TASK run on Ga4P2AsSb (space group P-42m) finished: me* = 0.13 m_e
SCAN run on AgPdP (silver palladium phosphide) (space group F-43m) finished: atomic volume = 17 Å3/atom
PET-MAD-S 1.6 (machine-learned potential) run on Fr2BaSrF6 (francium barium strontium fluoride) (space group Fm-3m) finished: frequency of the highest optical mode at Γ in the computed cell = 418.5 1/cm
GGA-PBEsol run on Cs2K2ZnP2 (cesium potassium zinc phosphide) (space group R-3m), (11-20) plane strained biaxially by -0.75% finished: calculated direct band gap = 1.304 eV
AM05 run on intermetallic WFe2Ni (space group P4/mmm), pressure: 7.5 GPa finished: DOS within ~0.2 eV of EF = 0.771 states/eV per atom, mean magnitude of the group velocity on the Fermi surface = 2.711 10⁵ m/s, spin polarization ratio near the Fermi energy = -43.07 %, maximum local spin moment = 1.057 μB
GFN1-xTB (tight binding) run on Ga3Al2P4As (space group R3m) finished: atomic volume = 22 Å3/atom
OFR2 run on sinoite (Si2N2O), (100) plane strained biaxially by +0.8% finished: calculated direct band gap = 4.890 eV
r2SCAN meta-GGA run on intermetallic IrRhZnAl (space group F-43m), (110) plane strained biaxially by -1.6% finished: atomic volume = 13 Å3/atom
GGA-PBEsol run on BaSr3CaTe5 (barium strontium calcium telluride) (space group Cm) finished: harmonic average of the effective mass of holes over crystal directions = 0.333 m_e, frequency of the highest optical mode at Γ in the computed cell = 165.7 1/cm, mixing enthalpy with respect to C2/m BaCa4Te5 and C2/m BaSr4Te5 = 4.406 meV per atom
GGA-PBEsol run on Be3CdSe2Te2 (space group R3m) finished: θD from elastic constants = 292.3 K
HISS run on MgIn2GeN4 (space group I-42m) finished: calculated bandgap energy = 2.9 eV
DSH run on NaLiZnSe2 (sodium lithium zinc selenide) (space group P3m1) finished: calculated bandgap energy = 2.8 eV
PET-OMat-S (machine-learned potential) run on intermetallic Sr2CuIn3 (space group Cm) (remark: without LO-TO splitting) finished: top zone-centre optical mode = 140 1/cm
HSE06 hybrid DFT run on NbSbS (space group Immm) finished: atomic volume = 20 Å3/atom
DFT-LDA run on intermetallic LiTiIrSn (space group F-43m) finished: atomic volume = 15 Å3/atom
GGA-PBEsol run on InGa3P3Sb (space group P3m1) finished: lowest zone-centre optic mode frequency (negative when imaginary) = 40.68 1/cm